Calculated properties

| Compound | Symmetry | Theory | Remark | Result |
|---|---|---|---|---|
| WCrP | Pnma | r2SCAN meta-GGA | - | shortest Cr–P bond length 2.28 Å; shortest W–P bond length 2.54 Å |
| C₂H₁₀ClN₂O₂P | P2₁ | r²SCAN+rVV10 | - | energy separation ΔE to the next valence band 0.09 eV |
| CuGd₂KMo₄O₁₆ | C2/c | HSE06 hybrid DFT | - | calculated band-gap energy 2.11 eV |
| RbNaSn2Br6 | R3 | r²SCAN+rVV10 | - | in-plane (ab) hole effective mass 0.33 mₑ; hole effective mass along the c axis 0.32 mₑ |
| HfZrPd | P4/nmm | r2SCAN meta-GGA | - | bare conduction-electron plasma energy Ep 4.47 eV; minimum unscreened ħω_p over polarizations 3.96 eV; energy of the lowest plasmon mode 12.80 eV; plasmonic quality factor −ε1/ε2 at 633 nm 0.17; solar absorptance of an opaque sample 39 %; T_vis of a 10 nm film 19 % |
| BaCuScSe₂Te | Cmcm | r²SCAN+rVV10 | elastically unstable | elastic stiffness C11 112 GPa; elastic stiffness C12 35.6 GPa; elastic stiffness C13 17.5 GPa; elastic stiffness C22 68.7 GPa; elastic stiffness C23 22.5 GPa; elastic stiffness C33 97.1 GPa |
| Ba₂In₃Sn | Pmm2 | r2SCAN meta-GGA | - | per-atom electron population of the occupied Ba(5p) states 6.0; centre of gravity of the occupied Ba 5p states with respect to the Fermi energy -14.12 eV; per-atom electron population of the occupied In(5s) states 1.2; centre of gravity of the occupied In 5s states with respect to the Fermi energy -5.92 eV; per-atom electron population of the occupied In(5p) states 2.6; centre of gravity of the occupied In 5p states with respect to the Fermi energy -2.17 eV |
| AlTaZn | Amm2 | r2SCAN meta-GGA | - | reflectance at a wavelength of 450 nm 51 %; reflectance at a wavelength of 550 nm 52 %; reflectance at a wavelength of 633 nm 54 %; reflectance at a wavelength of 650 nm 54 % |
| Cl₅Cs₃Ni | P1̄ | HSE06 hybrid DFT | - | calculated band-gap energy 3.83 eV |
| Sb₃Sc₂Zr | I4/mmm | r²SCAN+rVV10 | - | average net Bader charge per Sc atom 1.56 e; average net Bader charge per Zr atom 1.55 e; average net Bader charge per Sb atom -1.56 e |
| LaLu₃S₆ | P2₁/m | r2SCAN meta-GGA | - | energy separation ΔE to the next valence band 0.34 eV |
| Ca4PBr5 | C2/m | r²SCAN+rVV10 | - | average Bader volume per Ca atom 13.9 Å3; average Bader volume per P atom 38.1 Å3; average Bader volume per Br atom 40.5 Å3 |
| GeHSe | Immm | r²SCAN+rVV10 | - | formation energy relative to the convex hull 102 meV per atom; atomisation energy per atom 3.09 eV per atom; crystal density 4.01 g/cm3 |
| C28H22Cl4N2Pt | P-1 | r²SCAN+rVV10 | - | mh at 15° to [001] 2.8 mₑ; hole mass mh at 15° off the b-axis 4.3 mₑ; effective hole mass along a direction tilted 2° from the normal to the b–c plane 47 mₑ |
| Co₄Cu₃O₁₂Zr | Immm | r²SCAN+U | - | average volume per atom 8.9 Å3/atom |
| Hf5NbN6 | C2/m | r2SCAN meta-GGA | - | T_vis of a 10 nm film 38 %; spectral width of the indefinite-permittivity range 0.00 eV; average interband dielectric loss factor ε″ over the 800–2500 nm band 63 |